Calculated properties

Q: What does ωB97X-D3(BJ) give for gaseous NiF(dmap)⁻ (doublet, anion of: (1-dimethylamino-2-propoxo)fluoronickel)?
A: The zero-point energy correction is 4.705 eV.

Task: estimate the r2SCAN + a Boltzmann-Landauer line model result for a polycrystalline C11b WSi2 interconnect line with a 2 nm nonconducting liner (trench twice as deep as wide, 295 K, diffuse walls, grains as long as the conductor is wide) (remark: not checked against measurements; some of the line model's inputs missed their lab checks; the grain boundaries' resistance may depend on the cell; the grain boundaries' resistance may not be converged; another form of a grain boundary would change it).
Answer: per-length wire resistance in a 10 nm wide trench 34500 Ω/μm, per-length wire resistance in a 15 nm wide trench 6820 Ω/μm, per-length wire resistance in a 20 nm wide trench 2440 Ω/μm and per-length wire resistance in a 50 nm wide trench 130 Ω/μm

Task: estimate the LAK on r2SCAN geometries result for an O atom (bonded to 2 In and 2 Zn; 3.42 Å from the defect) at an O vacancy holding two H (charge 0; as two H on metals; the missing O was bonded to 3 In and 1 Ga; nearest metals Ga at 1.9 Å, In at 2.3 Å, In at 2.4 Å, In at 2.8 Å and In at 3.6 Å) in amorphous InGaZnO4 of low density (5.53 g/cm³) (remark: such values missed their lab check; a learned potential made the glass; includes a lasting rearrangement of the glass).
Answer: ¹⁷O quadrupole coupling constant (C_Q) 2.50 MHz

Task: estimate the rev-vdW-DF2//r2SCAN+rVV10 result for the reaction Cl(g) → Cl(surface) on initially bare W(110), after adsorbing 1.2 Cl per nm² (0.85 nm² cell) (remark: r2SCAN+rVV10 missed its lab check).
Answer: integral reaction energy at this coverage, averaged from zero coverage -4.24 eV